{"compound": "rhombohedral C8MgSi8", "space_group": "R-3m", "method": "r²SCAN", "shear modulus [GPa]": 180, "Young's modulus [GPa]": 419}
{"compound": "hexagonal Al2AuCuO4", "space_group": "P-6m2", "system": "temperature: 300", "method": "Boltzmann equation in PET-MAD, on a structure that the potential relaxed and DFT didn't", "share of the lattice thermal conductivity that is tunnelling between modes at 300 K by the Boltzmann equation in a learned potential [%]": 0.53, "share of the heat-carrying phonons' scattering that is by four-phonon collisions at 300 K by the Boltzmann equation in a learned potential [%]": 6.3, "free path beyond which half of the heat is carried at 300 K by the Boltzmann equation in a learned potential [nm]": 42.6, "lattice thermal conductivity along a at 300 K by the Boltzmann equation in a learned potential [W/(m K)]": 41.07, "lattice thermal conductivity along b at 300 K by the Boltzmann equation in a learned potential [W/(m K)]": 41.07, "lattice thermal conductivity along c at 300 K by the Boltzmann equation in a learned potential [W/(m K)]": 23.68}
{"compound": "TbReCo", "space_group": "Imma", "method": "r²SCAN", "remark": "4f moments left out", "largest atomic moment [μB]": 1.58, "magnetisation [T]": 0.00, "size of the spin polarisation at Fermi level [%]": 0.00, "lead of parallel spins over the best other order [meV per magnetic atom]": -12}
{"compound": "tetragonal Hg3Li8Mg4P8Zn", "space_group": "P-4m2", "method": "at 0 K, r2SCAN", "largest clamped Pockels coefficient r [pm/V]": 8.63, "largest clamped n³r over the permittivity along the field [pm/V]": 13.45, "clamped n³r in the best direction [pm/V]": 229.0}
{"compound": "hexagonal MoTe16W7", "space_group": "P-6m2", "system": "temperature: 900, bands: hse06, carriers: electrons, doping: 19", "method": "perturbation theory (r2SCAN)", "electronic permittivity, as AMSET was given it": 14.5}
{"compound": "rhombohedral palladium(II) bromide", "space_group": "R-3", "method": "Boltzmann equation in r2SCAN+rVV10", "share of the lattice thermal conductivity that is tunnelling between modes at 300 K by the Boltzmann equation in r2SCAN [%]": 6.82, "ratio of the best direction's lattice thermal conductivity to the worst's at 300 K by the Boltzmann equation in r2SCAN": 1.11, "lattice thermal conductivity in its worst direction at 300 K by the Boltzmann equation in r2SCAN [W/(m K)]": 0.73, "mean width of the phonons, as a share of their frequency, at 300 K by the Boltzmann equation in r2SCAN [%]": 1.46, "mean lattice thermal conductivity at 300 K by the Boltzmann equation in r2SCAN [W/(m K)]": 0.79}
{"compound": "B2AsP", "space_group": "P-4m2", "method": "G0W0 from r2SCAN, with spin-orbit coupling where it matters, averaged at 300 K, over all directions", "mean hole mass by G0W0 [mₑ]": 0.39}
{"compound": "tetragonal Hf2MoTe2", "space_group": "I4/mmm", "method": "r2SCAN+rVV10", "density [g/cm³]": 10.10, "energy above competing phases [meV/atom]": 39, "cohesive energy [eV/atom]": 5.51, "states at Fermi level [per eV per atom]": 0.39}
{"compound": "LiCa2SbO", "space_group": "P4/mmm", "method": "DD-r2SCANH with spin-orbit coupling", "calculated band gap [eV]": 1.12}
{"compound": "rhombohedral CuO3Sm", "space_group": "R-3c", "method": "r2SCAN+U with independent particles and r2SCAN+U's gap", "spread of the onset of absorption between polarisations [eV]": 0.13, "electronic permittivity by independent particles": 12.17, "absorption coefficient at 589 nm [per μm]": 53.99, "limiting solar efficiency of a film 30 nm thick [%]": 18.3}
{"compound": "orthorhombic potassium ferrate", "space_group": "Pnma", "method": "r2SCAN+U", "formation energy [eV/atom]": -1.40, "lab value": "formation enthalpy = -1027 kJ/mol"}
{"compound": "tetragonal Ba3O2", "space_group": "P4/nmm", "method": "r2SCAN+rVV10", "density [g/cm³]": 5.42, "energy above competing phases [meV/atom]": 66, "cohesive energy [eV/atom]": 4.67, "states at Fermi level [per eV per atom]": 0.39}